First-principles data

| Compound | Space group | System | Functional | Remark | Result |
|---|---|---|---|---|---|
| free-standing HfO$_2$ slab (parent phase: antipolar orthorhombic Pbca, orientation: (010), cation layers: 6) | - | orientation given for a 10.0 × 5.2 × 5.0 Å bulk cell, each surface with 2 NH in place of 2 O per 50 Å² | PBEsol on r2SCAN+rVV10 geometries | not checked against measurements; sensitive to the arrangement of H | absolute vacuum-level difference between the two surfaces 0.00 eV |
| AsGa | #216 | O replacing As at the Ga-core Frank partial of vacancy type, b = 1/3⟨111⟩, line direction ⟨110⟩, stacking fault on (111), lowest-energy core structure found, one defect per 16.0 Å of dislocation line | HSE06 on r2SCAN geometries | the same calculation in r2SCAN missed its lab check in Si; includes the potential of a charged line, which depends on the cell | defect–dislocation interaction energy, attraction counted as positive, Fermi energy 0.1 eV above the valence band edge 0.95 eV; defect–dislocation interaction energy, attraction counted as positive, Fermi energy 1.22 eV above the valence band edge 1.50 eV |
| GaN | P63mc | interstitial Mg at the threading edge (a-type) dislocation, Burgers vector 1/3⟨11-20⟩, line along [0001], glide plane (1-100), core structure: 8 ring, one defect per 10.4 Å of line | r2SCAN | - | Mg nearest-neighbour distance at the dislocation core (q = +1) 2.02 Å; Löwdin charge on Mg at the dislocation core in charge state +1 1.61 e; Hirshfeld magnetic moment of Mg at the dislocation core in charge state +1 0.11 μB; distance r from the core center, most stable site, charge state +1 1.4 Å; percentage excess in Voronoi volume, in the pristine core, at its preferred site in charge state +1 11.1 % |
| amorphous In-Ga oxide (In:Ga = 2:1) | - | O atom (bonded to 4 In; 2.73 Å from the defect) at an O vacancy holding one H (charge +1; as H on metal; the missing O was bonded to 4 In; nearest metals In at 2.1 Å, In at 2.1 Å, In at 2.4 Å, In at 2.5 Å and Ga at 3.4 Å) | r2SCAN | not checked against measurements; a learned potential made the glass; without the cell's charged background, about 0.2 eV higher per unit of positive charge; with the core hole its sign may differ | O 1s binding energy shift in the initial-state approximation, relative to the O mean in the pristine film 0.12 eV; ΔE$_B$(O 1s, initial state) with respect to the same site in the defect-free cell 0.33 eV |
| the reaction CH3CH2CHC* → CH3CHCHC* + H* on Ir(100) | - | - | RPBE//rev-vdW-DF2 | not checked against measurements | ΔE of reaction with adsorbates at infinite separation -0.12 eV |
| α-cristobalite SiO2(101) with 4.9 single silanols per nm² | - | reaction O-GaMe2* + N2O → O-GaMe(OMe)* + N2 (oxidant's insertion; following O-H* + GaMe3 → O-GaMe2* + CH4; the grafted Ga is bonded to one O and one OH of the surface), 1.63 nm² cell | r2SCAN+rVV10 | charges from the smooth valence density | Bader atomic charge on the reacting Ga centre at the saddle point 1.58 e; Bader atomic charge on the reacting C centre at the saddle point -0.19 e; Bader atomic charge on the reacting N centre at the saddle point -0.04 e; Bader atomic charge on the reacting O centre at the saddle point -0.56 e |
| Zr-O bond scission in Zr(OSiH$_3$)$_2$(OH)-OSiH$_3$ (Zr silicate cluster model) by aqueous HF in the presence of H$_3$O⁺ | - | 3 further explicit waters, etchant at 1 mol/L, its parts already together, a second alternative to the lowest path found, a path on which the metal first binds the new group | ωB97M-V/C-PCM//B3LYP-D4 | this method missed its lab check; the vibrations don't confirm a saddle; the metal has fewer neighbors than in many solids, so may react far more easily than its film; the metal may hold too few waters; ωB97M-V's barriers on metals are below measured ones; forms with a further bridge, which can be much lower, were left out | ΔG‡(25 °C, largest rise from reactants or any earlier minimum) 56.9 kJ/mol |
| P42/nmc polymorph of HfO$_2$ with an overall cation-site Y occupancy of 6.25%, a compensating O-site vacancy fraction of 1.56% and the dopants ordered to fill contiguous cation planes one at a time, perpendicular to the polar polymorph's c axis | - | relaxed lattice, Hf$_{30}$Y$_2$O$_{63}$ simulation cell | HSE06 on r2SCAN+rVV10 geometries | not checked against measurements | calculated band gap (counting any defect levels) 6.09 eV |
| V_O + H near the interface of amorphous SiO$_2$ on single-layer MoS$_2$ | - | 1.8 Å from interface 1 on the amorphous SiO$_2$ side | HSE06+D3(BJ) | one site in one model; includes a wider rearrangement of the stack; not checked against measurements | binding energy (positive if bound) relative to interstitial H 5.1 Å into the amorphous SiO2 (Fermi level at the VBM of monolayer MoS2) 0.23 eV; binding energy (positive if bound) relative to interstitial H 5.1 Å into the amorphous SiO2 (Fermi level at the CBM of monolayer MoS2) 1.28 eV |
| vacant As site close to the coherent, pseudomorphic In$_{0.5}$Ga$_{0.5}$P/GaAs(001) interface | - | depth 4.9 Å in GaAs from interface 1, 4 Ga nearest neighbours | HSE06 | one site in one model; one charge is only metastable; this method missed its lab check | mass-weighted displacement ΔQ between charge states +3 and +1 14.6 amu^½ Å |
| a-InGaZnO (In:Ga:Zn = 5:1:6) | - | O atom (bonded to 1 In and 3 Zn; 3.82 Å from the defect) at interstitial H (charge +1; as a hydroxyl; nearest metals Zn at 2.4 Å, In at 2.5 Å, In at 2.6 Å, In at 2.7 Å and In at 3.0 Å) | HSE06 on r2SCAN geometries | such values missed their lab check; a learned potential made the glass; the structure isn't a minimum in HSE06 | nuclear quadrupole coupling constant C_Q of ¹⁷O 2.53 MHz |
| HfO$_2$/SiO$_2$ bilayer on (001) silicon | - | O atom (bonded to 3 Hf at 2.03 to 2.16 Å; 2.5 Å from the defect's centre; 3.4 Å into the amorphous HfO2 from the SiO2/HfO2 interface nearest the channel's upper face) at an O vacancy (charge 0; 2.7 Å into the amorphous HfO2 from the SiO2/HfO2 interface nearest the channel's upper face) in a stack | r2SCAN ΔSCF on HSE06 geometries | atoms' shifts narrowly missed their lab check; one small model of the interface | O 1s BE shift vs. the same atom without the defect 0.00 eV |